Computed values

c-In2O3, hydrogen interstitial next to substitutional nitrogen on the oxygen site, net magnetization 1 μB (q = +1), 0 μB (q = 0), metastable geometry for q = 0
functional: HSE06
remark: one charge is never the lowest (negative U)
configuration coordinate displacement ΔQ for the +1/0 transition: 2.77 amu^½ Å
largest single-atom relaxation between charge states +1 and 0: 0.24 Å